Simulation summary

tetragonal La$_{2}$AlO$_{2}$ (I4/mmm) by GGA-PBEsol -> formation energy -2.27 eV atom⁻¹